With r2SCAN meta-GGA, we obtain for Ta at the coincidence interface of Cu(111) with Ta-terminated WC-type TaN(0001) (substituting for Cu 1.1 Å from the interface plane, one solute atom per 0.66 nm², matched at 4:3 surface cells, rotated by 30°, TaN strained by -0.6% and -0.6%) (remark: not checked against measurements; an idealized interface, with no sites tried inside the TaN) a dopant or impurity segregation energy, bulk Cu substitutional site as zero (negative if trapped) of -0.20 eV.